Simulation summary

PON (#33), wavelength: 532; crystal optics for second-harmonic generation (r2SCAN's bands, shifted to HSE06's gap); birefringent walk-off at the best phase-matching orientation for a 532 nm pump 2.8 degrees; birefringence at 532 nm 0.171; min. phase-matched λ_2ω 187 nm